Calculations on AlB3N4 [No. 38] with PBEsol yield a direction-averaged optical dielectric constant of 4.754 and a mean long-wavelength refractive index of 2.180. Calculations on SnSi2N4 [Pm] with PBEsol yield a direction-averaged optical dielectric constant of 5.253 and a mean long-wavelength refractive index of 2.292.